DFT results

Formula; Symmetry; Functional; Atomic volume [Å³ per atom]
Zn6S3SeTe2; P3m1, trigonal; DFT-PBEsol; 22.6